First-principles data

compound; symmetry; method; result
RhVO4; P-1; r²SCAN; formation energy ΔEcp relative to the most competing phases 36 meV/atom
sinhalite (MgAlBO4); -; G0W0 from r2SCAN, before the exciton; theoretical fundamental gap from G0W0 without electron–hole interaction 10.03 eV
Zr5B4; Immm; r²SCAN; ΔHf -0.6 eV per atom
Zr2WSe7; P21/m; r2SCAN+rVV10; volume 22 Å³ per atom
Sn16Ge; Fd-3m; the learned potential PET-MAD, at its own relaxed structure and not DFT's; "mean atomic volume of the MLFF-optimized structure 39.89 Å³ per atom; formation energy ΔEf with structures relaxed and evaluated by a machine-learned interatomic potential 0.056 eV per atom; MLIP energy above competing phases (MLIP-relaxed structures) 56 meV/atom"
Ti6Mn6Fe3Ga2Si; C2/m; r²SCAN; "highest magnetic moment on any atom 2.91 Bohr magnetons; magnetization 0.65 T; absolute spin polarisation at the Fermi level 15 %"
YCoMnF7; Cc; r2SCAN+U; "crystal density 4.44 g cm⁻³; formation energy ΔEcp relative to the most competing phases 39 meV/atom"
NiTiMoO6; P21/c; r2SCAN+U; volume 11 Å³ per atom